DFT results

Yttrium incorporated on the indium sublattice (Y$_\text{In}$) in ε-diindium trisulfide (1 out of 12) was studied in vdW-DF2, where its calculated largest eigenvalue gap in the neighborhood of the Fermi level equals 0.551 eV and its calculated energy separation between the highest filled and lowest empty states equals 0.551 eV. As measured, undoped In2S3 (β, I41/amd) has a band gap of 2.0 eV (direct).